DFT results

formula, space group, case, method, remark, result
theta-alumina, -, "N atom occupying an O lattice site, O sublattice position coordinated by 3 Al atoms, mean separation 1.83 Å, total spin magnetization 1 μB (charge state +2), 0 μB (charge state +1), metastable state of the +1 defect", HISS, such values missed their lab check, "reorganization energy in charge state +2, from the optimized geometry of charge state +1 2.21 eV; S (q = +2, from the q = +1 geometry) 43; accepting-mode phonon energy ħΩ for charge state +2, along the +2/+1 configuration coordinate 46 meV; reorganization energy in charge state +1, from the optimized geometry of charge state +2 1.86 eV; S (q = +1, from the q = +2 geometry) 39; accepting-mode phonon energy ħΩ for charge state +1, along the +2/+1 configuration coordinate 42 meV"
rutile tin dioxide, -, "Pd atom occupying a Sn lattice site, M_tot = 0 μ_B at q = 0, M_tot = 1 μ_B at q = -1", DFT (r2SCAN), one charge would lose its carrier to a band; from an extrapolated curve; such values missed their lab check, "reorganization energy in charge state -1, from the optimized geometry of charge state 0 0.89 eV; S (q = -1, from the q = 0 geometry) 17"
wurtzite AlN, P63mc, "O on N's site next to interstitial H, net spin 0 μB at charge +2 and 1 μB at charge +1, in a metastable form at charge +2", DFT (r2SCAN), one charge is never the lowest (negative U); the pair isn't bound at some charges; such values missed their lab check, "reorganization energy in charge state +2, from the optimized geometry of charge state +1 3.29 eV"
m-hafnium oxide, -, "C atom occupying an O lattice site next to a Si atom occupying a Hf lattice site, O sublattice position coordinated by 4 Hf atoms, mean separation 2.20 Å, total spin magnetization 0 μB (charge state +2), 1 μB (charge state +1), metastable state of the +2 defect", hybrid DFT (HSE06), it has rearranged away from the named sites; one charge is never the lowest (negative U); such values missed their lab check, "reorganization energy in charge state +2, from the optimized geometry of charge state +1 1.26 eV; S (q = +2, from the q = +1 geometry) 33; accepting-mode phonon energy ħΩ for charge state +2, along the +2/+1 configuration coordinate 33 meV; reorganization energy in charge state +1, from the optimized geometry of charge state +2 1.26 eV; S (q = +1, from the q = +2 geometry) 34; accepting-mode phonon energy ħΩ for charge state +1, along the +2/+1 configuration coordinate 31 meV"
Si2N2O, Cmc21, "Cr on Si's site, net spin 3 μB at charge -3 and 4 μB at charge -4", DFT (r2SCAN), one charge is never the lowest (negative U); the same atoms are lower as another defect; the spin is unsure; an unsure charge correction; one charge would lose its carrier to a band; such values missed their lab check, "reorganization energy in charge state -3, from the optimized geometry of charge state -4 0.79 eV; S (q = -3, from the q = -4 geometry) 16; accepting-mode phonon energy ħΩ for charge state -3, along the -3/-4 configuration coordinate 40 meV; reorganization energy in charge state -4, from the optimized geometry of charge state -3 0.78 eV; S (q = -4, from the q = -3 geometry) 15; accepting-mode phonon energy ħΩ for charge state -4, along the -3/-4 configuration coordinate 39 meV"
β-Si3N4, P63/m, "Al on Si's site next to a vacancy of N, on the N site with 3 Si neighbours at a mean 1.73 Å, net spin 0 μB at charge 0 and 1 μB at charge -1", HISS, such values missed their lab check, "reorganization energy in charge state 0, from the optimized geometry of charge state -1 1.15 eV; S (q = 0, from the q = -1 geometry) 33; accepting-mode phonon energy ħΩ for charge state 0, along the 0/-1 configuration coordinate 30 meV; reorganization energy in charge state -1, from the optimized geometry of charge state 0 1.27 eV; S (q = -1, from the q = 0 geometry) 30; accepting-mode phonon energy ħΩ for charge state -1, along the 0/-1 configuration coordinate 38 meV"
zinc oxide, -, "C atom occupying an O lattice site, M_tot = 0 μ_B at q = +4, M_tot = 1 μ_B at q = +3", HISS, the same atoms are lower as another defect; one charge is never the lowest (negative U); an unsure charge correction; from an extrapolated curve; such values missed their lab check, "reorganization energy in charge state +3, from the optimized geometry of charge state +4 1.16 eV; S (q = +3, from the q = +4 geometry) 59"
gallium nitride, -, "Ca atom occupying a Ga lattice site next to a Ga vacancy, M_tot = 2 μ_B at q = +2, M_tot = 1 μ_B at q = +1", hybrid DFT (HSE06), the same atoms are lower as another defect; such values missed their lab check, "reorganization energy in charge state +2, from the optimized geometry of charge state +1 0.67 eV; S (q = +2, from the q = +1 geometry) 19; accepting-mode phonon energy ħΩ for charge state +2, along the +2/+1 configuration coordinate 31 meV; reorganization energy in charge state +1, from the optimized geometry of charge state +2 0.62 eV; S (q = +1, from the q = +2 geometry) 17; accepting-mode phonon energy ħΩ for charge state +1, along the +2/+1 configuration coordinate 31 meV"
cubic boron arsenide, "F-43m, #216", Ar in an interstitial position, hybrid DFT (HSE06), "the carriers may be the host's own; a lower state may be missing; not converged with the cell's size; unreliable, as a larger cell changes the relaxation energy greatly; this method missed its lab check on levels", "relaxation energy E_rel (electron capture, initial charge +1) 0.24 eV; average vibrational quantum for electron capture by a centre of charge +1 45 meV"
rutile germanium dioxide, "P42/mnm, #136", "Hg atom occupying a Ge lattice site, M_tot = 2 μ_B at q = 0, M_tot = 1 μ_B at q = -1", DFT (r2SCAN), such values missed their lab check, "reorganization energy in charge state 0, from the optimized geometry of charge state -1 0.72 eV; S (q = 0, from the q = -1 geometry) 10; accepting-mode phonon energy ħΩ for charge state 0, along the 0/-1 configuration coordinate 61 meV; reorganization energy in charge state -1, from the optimized geometry of charge state 0 0.77 eV; S (q = -1, from the q = 0 geometry) 10; accepting-mode phonon energy ħΩ for charge state -1, along the 0/-1 configuration coordinate 65 meV"
baddeleyite (zirconia), -, "Cl atom occupying an O lattice site, 3-fold Zr-coordinated O site, mean distance 2.09 Å, total magnetic moment 1 μB for q = +2 and 0 μB for q = +1", DFT (r2SCAN), one charge is never the lowest (negative U); one charge would lose its carrier to a band; from an extrapolated curve; such values missed their lab check, "reorganization energy in charge state +2, from the optimized geometry of charge state +1 0.80 eV; S (q = +2, from the q = +1 geometry) 27"
zinc-blende InP, F-43m, "Tc on In's site, net spin 2 μB at charge +2 and 1 μB at charge +1", DFT (r2SCAN), one charge would lose its carrier to a band; such values missed their lab check, "reorganization energy in charge state +2, from the optimized geometry of charge state +1 0.08 eV; S (q = +2, from the q = +1 geometry) 4.0; accepting-mode phonon energy ħΩ for charge state +2, along the +2/+1 configuration coordinate 17 meV; reorganization energy in charge state +1, from the optimized geometry of charge state +2 0.09 eV; S (q = +1, from the q = +2 geometry) 4.1; accepting-mode phonon energy ħΩ for charge state +1, along the +2/+1 configuration coordinate 18 meV"
zinc-blende ZnS, F-43m, "P on S's site, net spin 0 μB at charge +1 and 1 μB at charge 0", hybrid DFT (HSE06), such values missed their lab check, "reorganization energy in charge state 0, from the optimized geometry of charge state +1 2.77 eV"
bixbyite In2O3, Ia-3, "Te on O's site, net spin 0 μB at charge +2 and 1 μB at charge +1", hybrid DFT (HSE06), one charge is never the lowest (negative U); from an extrapolated curve; such values missed their lab check, "reorganization energy in charge state +1, from the optimized geometry of charge state +2 1.04 eV; S (q = +1, from the q = +2 geometry) 40"
4H-silicon carbide, "P63mc, #186", "O atom occupying a C lattice site next to H in an interstitial position, at the k site of the C sublattice, magnetization 0 μB (charge state +1) and 1 μB (charge state 0), metastable geometry in charge state +1", DD-r2SCAN, such values missed their lab check, "reorganization energy in charge state +1, from the optimized geometry of charge state 0 0.49 eV; S (q = +1, from the q = 0 geometry) 9.7; accepting-mode phonon energy ħΩ for charge state +1, along the +1/0 configuration coordinate 45 meV; reorganization energy in charge state 0, from the optimized geometry of charge state +1 0.45 eV; S (q = 0, from the q = +1 geometry) 8.7; accepting-mode phonon energy ħΩ for charge state 0, along the +1/0 configuration coordinate 45 meV"
anatase (titanium dioxide), -, "Ti vacancy, net spin moment: 1 μB for charge -1, 0 μB for charge -2, metastable defect configuration for charge -1", DD-r2SCAN, one charge is never the lowest (negative U); such values missed their lab check, "reorganization energy in charge state -1, from the optimized geometry of charge state -2 1.65 eV; S (q = -1, from the q = -2 geometry) 52; accepting-mode phonon energy ħΩ for charge state -1, along the -1/-2 configuration coordinate 29 meV; reorganization energy in charge state -2, from the optimized geometry of charge state -1 1.92 eV; S (q = -2, from the q = -1 geometry) 36; accepting-mode phonon energy ħΩ for charge state -2, along the -1/-2 configuration coordinate 50 meV"